According to r²SCAN+rVV10, SnScBa [#129] has a ΔEf of -0.72 eV atom⁻¹.
At the r²SCAN+rVV10 level, SnRaAs₂ [#140] shows a density of 6.91 g/cm³, an E_compound − E_competing phases of 4 meV atom⁻¹ and a cohesive energy per atom of 3.53 eV atom⁻¹.
According to DFT-r2SCAN, ScTl₂SbSe₄ [#166] has an electronic contribution to the dielectric constant from r2SCAN of 13.00.
At the r²SCAN+rVV10 level, Sr₁₀Sb₂Te₇ [#63] shows a mean atomic volume of 38.3 Å^3/atom.